Calculated properties

Crystal	System	Method	Remark	Result
H–W pair (neutral atoms, isolated)	lowest-energy spin-unrestricted solution found	scalar-relativistic LDA	unlike r2SCAN's	net number of unpaired spins (0.6 Å apart) 3; net number of unpaired spins (0.7 Å apart) 3; net number of unpaired spins (0.8 Å apart) 3
Xe–W pair (neutral atoms, isolated)	lowest-energy spin-unrestricted solution found	scalar-relativistic ωB97M-V	unlike r2SCAN's	net number of unpaired spins (0.6 Å apart) 2; net number of unpaired spins (2.2 Å apart) 4; net number of unpaired spins (2.4 Å apart) 4
Ge–Tl pair (neutral atoms, isolated)	lowest-energy spin-unrestricted solution found	scalar-relativistic LDA	unlike r2SCAN's	net number of unpaired spins (0.35 Å apart) 3; net number of unpaired spins (2 Å apart) 1
Te–Lu pair (neutral atoms, isolated)	lowest-energy spin-unrestricted solution found	scalar-relativistic CCSD(T)	unlike r2SCAN's	net number of unpaired spins (1 Å apart) 1; net number of unpaired spins (1.3 Å apart) 1
Ca–Cs pair (neutral atoms, isolated)	lowest-energy spin-unrestricted solution found	scalar-relativistic r2SCAN	-	net number of unpaired spins (1.3 Å apart) 3; net number of unpaired spins (1.4 Å apart) 3; net number of unpaired spins (1.5 Å apart) 1; net number of unpaired spins (1.6 Å apart) 1; net number of unpaired spins (1.8 Å apart) 1; net number of unpaired spins (2 Å apart) 1
Te–Hf pair (neutral atoms, isolated)	lowest-energy spin-unrestricted solution found	scalar-relativistic r2SCAN	-	net number of unpaired spins (1.1 Å apart) 2; net number of unpaired spins (1.2 Å apart) 2; net number of unpaired spins (1.3 Å apart) 2; net number of unpaired spins (1.6 Å apart) 2
Ru–Te pair (neutral atoms, isolated)	lowest-energy spin-unrestricted solution found	scalar-relativistic Hartree-Fock	unlike r2SCAN's	net number of unpaired spins (1.8 Å apart) 4
Fe–Cd pair (neutral atoms, isolated)	lowest-energy spin-unrestricted solution found	scalar-relativistic r2SCAN	-	net number of unpaired spins (0.3 Å apart) 0.00; net number of unpaired spins (0.35 Å apart) 0.00; net number of unpaired spins (0.4 Å apart) 0.00; net number of unpaired spins (0.45 Å apart) 0.00; net number of unpaired spins (0.6 Å apart) 0.00; net number of unpaired spins (0.7 Å apart) 0.00
Y–Pd pair (neutral atoms, isolated)	lowest-energy spin-unrestricted solution found	scalar-relativistic r2SCAN	spin-contaminated, so the true ground state's may differ	net number of unpaired spins (0.4 Å apart) 1
Li–Se pair (neutral atoms, isolated)	lowest-energy spin-unrestricted solution found	scalar-relativistic r2SCAN	-	net number of unpaired spins (0.1 Å apart) 1; net number of unpaired spins (0.125 Å apart) 1; net number of unpaired spins (0.15 Å apart) 1; net number of unpaired spins (0.2 Å apart) 1; net number of unpaired spins (0.25 Å apart) 1; net number of unpaired spins (0.3 Å apart) 1
C–Kr pair (neutral atoms, isolated)	lowest-energy spin-unrestricted solution found	scalar-relativistic r2SCAN	-	net number of unpaired spins (0.9 Å apart) 2; net number of unpaired spins (1 Å apart) 2; net number of unpaired spins (1.1 Å apart) 2; net number of unpaired spins (1.2 Å apart) 2; net number of unpaired spins (1.3 Å apart) 2; net number of unpaired spins (1.4 Å apart) 2
Ga–Pd pair (neutral atoms, isolated)	lowest-energy spin-unrestricted solution found	scalar-relativistic CCSD(T)	unlike r2SCAN's	net number of unpaired spins (1 Å apart) 1
Sc–Ga pair (neutral atoms, isolated)	lowest-energy spin-unrestricted solution found	scalar-relativistic r2SCAN	-	net number of unpaired spins (2 Å apart) 4; net number of unpaired spins (2.2 Å apart) 4
an isolated pair of neutral Cs and Re atoms	lowest electronic state found, spin-unrestricted	scalar-relativistic CCSD(T)	less sure, as one determinant describes the pair poorly; unlike r2SCAN's	net number of unpaired spins (2 Å apart) 2; net number of unpaired spins (2.2 Å apart) 2
Tc–La pair (neutral atoms, isolated)	lowest-energy spin-unrestricted solution found	scalar-relativistic CCSD(T)	unlike r2SCAN's	net number of unpaired spins (0.7 Å apart) 2
an isolated pair of neutral Zn and Ba atoms	lowest electronic state found, spin-unrestricted	scalar-relativistic CCSD(T)	unlike r2SCAN's	net number of unpaired spins (2.8 Å apart) 0.00; net number of unpaired spins (3 Å apart) 0.00; net number of unpaired spins (3.25 Å apart) 0.00